DFT results

Formula; Symmetry; Method; Remark; Largest atomic magnetic moment [μB]; Magnetic polarization J [T]; Energy by which FM order is favored over the best competing order [meV per magnetic atom]
Na15Co7O(CO3)14; P-1, #2; r2SCAN+U; the magnetic order is undecided; 2.64; 0.01; -4
Ca2Ge2O6(O2); P-1; r2SCAN; -; 0.61; 0.00; -5